DFT results

We ran r2SCAN+rVV10 on strontium peroxide (001) in I4/mmm, no. 139 and found that its specific surface energy is 0.5 J m⁻².
We ran PBEsol on Ta2BS2 in R-3m, no. 166 and found that its volumetric mass density is 9.04 g/cm^3, its E_hull (compound itself excluded from the hull) is 89 meV atom⁻¹ and its N(EF) is 0.30 per eV per atom.
When ScAu3Zn2 (0001) in P-3m1, no. 164 is calculated with the study of adsorption in HSE06+D4 (starting from r2SCAN's structures), the adsorption energy ΔE_H calculated with HSE06+D4 is -0.08 eV, the CO adsorption energy (HSE06+D4) is -0.65 eV and the HSE06-D4 adsorption energy of H relative to that of CO is 0.57 eV.
When Ta2Re4Fe6Os in R-3m is calculated with r2SCAN, the net spin moment is 0.0 μB/atom.
When Cs2BaO2 in R-3m, no. 166 (ion: O, by: vacancy, directions: 1) is calculated with a learned potential (on structures that it relaxed and DFT didn't), the diffusion barrier of oxygen vacancies along the easiest route, computed with a machine-learning force field (MLFF) is 0.45 eV.
We ran r2SCAN on Zr26Pd21Cu5Sn26 in R3, no. 146 and found that its B0 is 126 GPa.
We ran r2SCAN+D3 on ZrSb3 in P21/m, no. 11 and found that its average volume per atom is 26 Å³ per atom.
When LaCoAl in P4/nmm, no. 129 is calculated with r2SCAN, the B0 is 45 GPa.
When Sr8Ca7CrO16 in P-1, no. 2 is calculated with r2SCAN0, the average volume per atom is 15 Å³ per atom.
When Ti3PdSb7 in Pnma, no. 62 is calculated with r2SCAN, the volumetric mass density is 7.67 g/cm^3, the E_hull (compound itself excluded from the hull) is 38 meV atom⁻¹, the cohesive energy is 3.66 eV/atom and the N(EF) is 0.33 per eV per atom.
When RbCuHfS3 in Cmcm, no. 63 (elements: metals) is calculated with r2SCAN, the lowest antisite pair formation energy is 2.21 eV.
We ran r2SCAN+rVV10 on ordered ZnTe0.75Se0.25 in P-43m, no. 215 and found that its calculated band gap is 1.6 eV.
We ran r2SCAN+rVV10 on KLiAgSbS4 in P31, no. 144 and found that its G-modulus is 15 GPa and its Young's modulus E is 39 GPa.
When Mn2IrAu in P4/nmm, no. 129 is calculated with r2SCAN, the B0 is 148 GPa.
We ran r2SCAN on an isolated Sb impurity in hcp zirconium and found that its E_sol(Sb_Zr) is -1.56 eV, its Zr-site substitutional solution enthalpy of Sb at solute saturation is 0.74 eV, its Sb_Zr defect relaxation volume ΔV_rel is -5.0 Å3 and its binding energy E_bind of the Sb–vacancy pair (Sb on the Zr sublattice) is 0.27 eV.
We ran r2SCAN0 on Ba24HgZr5O36 in P-1, no. 2 and found that its formation energy from the elements is -2.9 eV/atom.
We ran r2SCAN on V4CdC2 in P-3m1, no. 164 and found that its calculated band gap is 0.0 eV.
When InGaS3 in P3c1, no. 158 is calculated with r2SCAN+rVV10, the energy of exfoliation is 17.2 meV/Å².
When SrPbTe2 (100) in I41/amd, no. 141 is calculated with r2SCAN+rVV10, the valence band maximum below the vacuum level is 4.7 eV.
When CsTaTeO6 in P4122, no. 91 is calculated with r2SCAN, the formation energy from the elements is -2.2 eV/atom.
When the (100) surface of LiMgMnIn12Ga2As16 in Fmm2 is calculated with r2SCAN+rVV10, the specific surface energy is 0.7 J m⁻².
We ran r2SCAN on Mo5CuZn3Al11 in C2, no. 5 and found that its volumetric mass density is 5.92 g/cm^3, its cohesive energy is 4.12 eV/atom and its N(EF) is 0.049 per eV per atom.
We ran r2SCANh on CuZnGeO4 in P4122, no. 91 and found that its average volume per atom is 10 Å³ per atom.
When ScRu3Be2Al6 in P6/mmm, no. 191 is calculated with PBEsol, the net spin moment is 0.0 μB/atom.
We ran r2SCAN on KC3H in Imma and found that its net spin moment is 0.0 μB/atom.
When Hf2Sn3O10 in Pmn21, no. 31 is calculated with HSE06, the calculated Eg (direct) is 3.25 eV, the calculated energy gap including spin-orbit interaction is 3.25 eV, the volumetric mass density is 7.89 g/cm^3 and the E_hull (compound itself excluded from the hull) is 15 meV atom⁻¹.
We ran r2SCAN on Gd8V7O24 in P-1 and found that its highest magnetic moment on any atom is 6.85 Bohr magnetons, its volume magnetization μ0M is 1.16 T and its energy change from FM to the most stable non-FM ordering is -17 meV per magnetic atom.
When Ba2CaZrH2O4 in P4/mbm, no. 127 is calculated with an estimate of Ce³⁺'s light (r2SCAN+U ΔSCF and a learned potential's force constants), the estimated ΔE_Stokes(Ce³⁺) is 0.59 eV and the estimated bandwidth of each component of the Ce³⁺ emission doublet at 300 K is 394 meV.
When Zr4Ni2N in Fd-3m, no. 227 is calculated with r2SCAN, the net spin moment is 0.0 μB/atom.
When Ta2CCl in R-3m, no. 166 is calculated with r2SCAN, the net spin moment is 0.0 μB/atom.
When CeNiGe3 (100) in I4mm, no. 107 is calculated with RPBE (remark: relaxed again to a volume 11% larger than its try's), the *CH3 adsorption energy ΔE from RPBE is 0.83 eV.
We ran r2SCAN with the RPA's correction on a neutral V_{O} center in MgGaAlO4 in P4122, no. 91 and found that its O vacancy formation energy with RPA correction is 5.97 eV.